m-HfO2, Br substituting for O, charge +2, spin 1/2, on the O site with 3 Hf at a mean 2.08 Å, about C1 symmetry, nucleus: Hf with 7 O at 2.06 to 2.31 Å and 1 Br at 2.86 Å, 2.17 Å from the atom with the most spin
functional: HSE06
remark: this charge is never the stable one; the isotropic part lacks core polarization
¹⁷⁷Hf Fermi contact hyperfine interaction: -11.9 MHz
¹⁷⁷Hf dipolar HFC A_dip (A∥ = A_iso + 2A_dip): -0.47 MHz

amorphous multicomponent oxide with In, Ga and Zn cations in a mole ratio of 3:2:1, Ga atom (bonded to 4 O; 3.51 Å from the defect) at an O vacancy holding one H (charge +1; as H on metal; the missing O was bonded to 1 In, 2 Ga and 1 Zn; nearest metals Ga at 1.9 Å, In at 2.4 Å, Zn at 2.5 Å, Ga at 2.6 Å and Ga at 3.5 Å)
functional: r²SCAN
remark: not checked against measurements; a learned potential made the glass; without the cell's charged background, about 0.2 eV higher per unit of positive charge; with the core hole its sign may differ
initial-state Ga 1s core-level shift (CLS) from the mean Ga binding energy in the defect-free film: 0.33 eV
Ga 1s binding energy shift without final-state effects, relative to the same atom in the absence of the defect: 0.20 eV

isolated W adatom at a close-packed step edge of Nb(110)
functional: PBEsol
remark: the adatom is metastable, as it's lower once it enters or rearranges the surface
minimum Nb distance at the step's foot: 2.42 Å
net Bader charge at the bottom of the step: -0.65 e
absolute Hirshfeld spin moment at the foot of the step: 0.00 μB

gaseous SbO, name: antimony monoxide
functional: binary-encounter-Bethe (BEB) theory on G0W0 levels//ωB97X-D3(BJ)
remark: not checked against measurements
Maxwell-averaged electron ionisation rate coefficient ⟨σv⟩ at T_e = 2 eV: 3.9e-16 m³/s
Maxwell-averaged electron ionisation rate coefficient ⟨σv⟩ at T_e = 3 eV: 2.4e-15 m³/s
Maxwell-averaged electron ionisation rate coefficient ⟨σv⟩ at T_e = 5 eV: 1.2e-14 m³/s
Maxwell-averaged electron ionisation rate coefficient ⟨σv⟩ at T_e = 10 eV: 5.3e-14 m³/s